Simulation summary

According to rev-vdW-DF2, a sheet of Sc2Ge2S5 (space group P-3m1) (2 layers) has a harmonic average of the effective mass of holes over crystal directions of 0.761 m_e.

At the HSE06 level, GaAlNP(11$\bar{2}$0) surface (space group P3m1) (t$_{film}$ = 7.0 Å) shows an electron affinity χ of 3.80 eV.

At the HSE06 level, In$_2$PN (space group P$\bar{4}$m2) shows a computed band gap of 0.00 eV.

According to PBEsol, AgAu (space group P4/mmm) has a cell volume per atom of 16.8 A^3/atom.

According to PBE+D3(BJ), In$_4$Ga$_2$Se$_5$S (space group Cm) has a harmonic average of the effective mass of holes over crystal directions of 0.168 m_e.

At the PBEsol level, TiMoN(100) surface (space group I$\bar{4}$m2) (t$_{film}$ = 8.4 Å) shows a surface energy σ of 2.10 J/m^2.

According to PBEsol, neutral interstitial O in Hf$_3$ZrO$_8$ (space group Pmm2) (24-atom cell, chemical potentials of the pure elements) (remark: doubtful) has a defect formation enthalpy ΔH$_f$ of 1.90 eV.

Experiment gives Sr (phase not stated) a work function of 2.59 eV (polycrystal, less well substantiated, thermionic). At the AM05 level, bcc Sr(311) surface (t$_{film}$ = 5.1 Å) shows an electron work function of 1.16 eV.

According to PET-OMat-S+D3(BJ) (machine-learned potential), InGaSe$_2$ (space group P$\bar{3}$m1) has a cell volume per atom of 27.0 A^3/atom.

According to BLYP, CdHgTe2 (space group P-4m2) has a cell volume per atom of 39.5 A^3/atom.

At the PBE level, YAuZn$_4$ (space group P6/mmm) shows a density of states within about 0.2 eV of the Fermi energy of 0.397 states/eV per atom.

According to r2SCAN+rVV10, the (100) surface of HgTe (space group I-4m2) (14.7 Å film) has a density of states within about 0.2 eV of the Fermi energy of 0.327 states/eV per atom.